DFT results

* Mg3P2 in P-3m1, trigonal, temperature: 300, carriers: holes, doping: 19: r2SCAN's bands with HSE06's correction to the gap (without spin-orbit coupling) theoretical band gap of the band structure used 1.84 eV
* Be2CaP2 in P-3m1, trigonal, temperature: 300, carriers: holes, doping: 19: r2SCAN's bands with HSE06's correction to the gap (without spin-orbit coupling) theoretical band gap of the band structure used 1.37 eV
* Cu3K3P2 in R-3m, rhombohedral, temperature: 300, carriers: electrons, doping: 19: r2SCAN's bands with HSE06's correction to the gap (without spin-orbit coupling) theoretical band gap of the band structure used 2.08 eV